First-principles data

At the LAK level, rhombohedral NaYSSe (space group R3m) shows a formation energy of -2.05 eV per atom.

At the DFT-LDA level, cubic Ba2MgTeO6 (space group Fm-3m) shows a formation energy of -2.68 eV per atom.

At the r2SCAN meta-GGA level, Pb2MgSnSe4 (space group P2/m) shows a formation energy of -0.76 eV per atom.

At the MACE-MPA-0 (machine-learned potential) level, hexagonal TaNiSi (space group P-6m2) shows a formation energy of -0.56 eV per atom.